Calculated properties

PbSb2S4 in R-3m | r2SCAN meta-GGA | density ρ: 5.34 g/cm3 | energy relative to competing phases: 85 meV per atom | E_coh: 3.16 eV atom⁻¹; vs lab value: PbSb2S4 (zinckenite, P63): density 5.16 g/cm³ (natural mineral, specific gravity)
ZrP2 in Pnma | r2SCAN meta-GGA | density ρ: 5.03 g/cm3 | E_coh: 5.24 eV atom⁻¹ | DOS at EF: 0.13 per eV per atom; vs lab value: density 5.098 g/cm³ (X-ray)
RbTl2BS3 in P21 | r²SCAN+rVV10 | density ρ: 5.50 g/cm3 | E_coh: 3.77 eV atom⁻¹
AlCu42Ni8Pa14 in P-6 | r2SCAN meta-GGA | density ρ: 10.98 g/cm3 | energy relative to competing phases: 23 meV per atom | E_coh: 4.63 eV atom⁻¹ | DOS at EF: 0.73 per eV per atom
perovskite BaZrS3 in Pnma | r²SCAN+rVV10 | density ρ: 4.34 g/cm3 | energy relative to competing phases: -32 meV per atom | E_coh: 5.65 eV atom⁻¹
CoThP in Pnma | r2SCAN meta-GGA | density ρ: 9.79 g/cm3 | energy relative to competing phases: 210 meV per atom | E_coh: 5.64 eV atom⁻¹ | DOS at EF: 0.54 per eV per atom
La2BaSiN4 in I-42d | r2SCAN meta-GGA | density ρ: 6.34 g/cm3 | energy relative to competing phases: 172 meV per atom | E_coh: 5.49 eV atom⁻¹
B2 HgLi | r²SCAN+rVV10 | density ρ: 9.88 g/cm3 | energy relative to competing phases: -41 meV per atom | E_coh: 1.56 eV atom⁻¹ | DOS at EF: 0.28 per eV per atom